DFT results

## B20 NiSi [P213], (001) surface, 6.7 Å film
DFT-LDA results
electronic density of states near the Fermi level (within about 0.2 eV): 0.369 states/eV per atom

## Al1 Co2 Ga1 [No. 123], (110) face, d_slab = 8.1 Å
DFT-LDA results
electronic density of states near the Fermi level (within about 0.2 eV): 0.792 states/eV per atom

## palladium, (001) slab, thickness ~10 Å, Cu replacing the outermost Pd atoms
DFT (PBEsol) results
electronic density of states near the Fermi level (within about 0.2 eV): 1.173 states/eV per atom

## Ag1 Al3 [No. 221], (111) face, d_slab = 4.7 Å
RPBE+D3 results
remark: doubtful
electronic density of states near the Fermi level (within about 0.2 eV): 0.676 states/eV per atom

## Ge1 Pd1 Pt1 Si1 [No. 11], (010) face, d_slab = 7.2 Å
DFT (PBEsol) results
electronic density of states near the Fermi level (within about 0.2 eV): 0.441 states/eV per atom

## Ni2InSb [Pmn21]
AM05 results
electronic density of states near the Fermi level (within about 0.2 eV): 0.384 states/eV per atom

## CoNi2Si6 [I4/mmm], (100) surface, 7.6 Å film
r2SCAN meta-GGA results
electronic density of states near the Fermi level (within about 0.2 eV): 0.245 states/eV per atom

## vanadium dioxide, (100) slab, thickness ~9 Å, S replacing the outermost O atoms
DFT (PBEsol) results
electronic density of states near the Fermi level (within about 0.2 eV): 0.433 states/eV per atom
near-E_F spin polarization: 60.04 %
largest local spin magnetic moment μ_spin: 1.035 μ_B

## Si4 Ti1 Zr1 [No. 12], (110) face, d_slab = 3.5 Å
DFT (PBEsol) results
electronic density of states near the Fermi level (within about 0.2 eV): 0.875 states/eV per atom

## B2 NiMn [Pm-3m]
DFT (PBEsol) results
electronic density of states near the Fermi level (within about 0.2 eV): 0.778 states/eV per atom
near-E_F spin polarization: -65.11 %
largest local spin magnetic moment μ_spin: 3.419 μ_B

## Au3CuIn2 [P4mm], (110) surface, 5.0 Å film
r²SCAN+D4 results
remark: doubtful
electronic density of states near the Fermi level (within about 0.2 eV): 0.337 states/eV per atom

## Hg1 Pd2 Pt1 [No. 12], (010) face, d_slab = 5.8 Å
DFT (PBE) results
electronic density of states near the Fermi level (within about 0.2 eV): 1.279 states/eV per atom

## delta-titanium mononitride, (001) face, d_slab = 6.4 Å
DFT (PBEsol) results
electronic density of states near the Fermi level (within about 0.2 eV): 0.399 states/eV per atom

## Ge2 Si1 Sn1 [No. 160]
DFT (PBEsol) results
remark: doubtful
electronic density of states near the Fermi level (within about 0.2 eV): 0.053 states/eV per atom

## Al1 C1 Nb1 Ti1 [No. 187], (11-20) face, d_slab = 7.7 Å
DFT-LDA results
electronic density of states near the Fermi level (within about 0.2 eV): 0.590 states/eV per atom

## Cu2Al3 [Immm], (001) surface, 20.8 Å film
DFT (PBEsol) results
electronic density of states near the Fermi level (within about 0.2 eV): 0.309 states/eV per atom

## lacunar spinel GaTa4Se8, (001) face, d_slab = 15.5 Å
r²SCAN+rVV10 results
electronic density of states near the Fermi level (within about 0.2 eV): 0.354 states/eV per atom

## η-AuSn4 [Ccce], (001) surface, 9.8 Å film
DFT (PBE) results
electronic density of states near the Fermi level (within about 0.2 eV): 0.437 states/eV per atom

## β-tin-type InSb [I-4m2], (100) surface, 11.6 Å film
DFT-LDA results
electronic density of states near the Fermi level (within about 0.2 eV): 0.487 states/eV per atom

## Pd3 Pt2 [No. 12], (100) face, d_slab = 12.1 Å
DFT (PBE) results
electronic density of states near the Fermi level (within about 0.2 eV): 2.020 states/eV per atom

## C1 N1 Nb1 Ta1 [No. 25]
r2SCAN meta-GGA results
electronic density of states near the Fermi level (within about 0.2 eV): 0.361 states/eV per atom

## thorium diantimonide [No. 129]
r²SCAN+rVV10 results
electronic density of states near the Fermi level (within about 0.2 eV): 0.372 states/eV per atom

## Ge1 Si3 Ta1 W1 [No. 38]
DFT (PBE) results
electronic density of states near the Fermi level (within about 0.2 eV): 0.235 states/eV per atom

## Pt2STe [R3m]
PBE+D3(BJ) results
electronic density of states near the Fermi level (within about 0.2 eV): 0.530 states/eV per atom
⟨v_F⟩: 6.528 10⁵ m/s

## IrO2 [P42/mnm], (110) surface, 12.6 Å film
DFT (PBE) results
electronic density of states near the Fermi level (within about 0.2 eV): 0.610 states/eV per atom

## O4 Ta1 W1 [No. 109], (110) face, d_slab = 9.8 Å
r2SCAN meta-GGA results
electronic density of states near the Fermi level (within about 0.2 eV): 0.246 states/eV per atom

## S2 Ta1 Te2 Ti1 [No. 12], atomically thin sheet, 1-layer
r²SCAN+rVV10 results
electronic density of states near the Fermi level (within about 0.2 eV): 0.559 states/eV per atom

## Fe3CoPdNi [Cm], (010) surface, 5.4 Å film
DFT (PBEsol) results
electronic density of states near the Fermi level (within about 0.2 eV): 1.058 states/eV per atom
near-E_F spin polarization: -67.18 %
largest local spin magnetic moment μ_spin: 2.957 μ_B

## β-brass (CuZn) [Pm-3m], (110) surface, 8.2 Å film
PBE+D3 results
electronic density of states near the Fermi level (within about 0.2 eV): 0.296 states/eV per atom

## H4 Hf1 Zr1 [No. 12], (010) face, d_slab = 3.5 Å
DFT (PBEsol) results
electronic density of states near the Fermi level (within about 0.2 eV): 0.336 states/eV per atom

## C1 Ge1 Si2 [No. 160], (11-20) face, d_slab = 10.0 Å
DFT (PBEsol) results
remark: doubtful
electronic density of states near the Fermi level (within about 0.2 eV): 0.337 states/eV per atom

## Li2BaGa2 [I4/mmm]
WC results
electronic density of states near the Fermi level (within about 0.2 eV): 0.387 states/eV per atom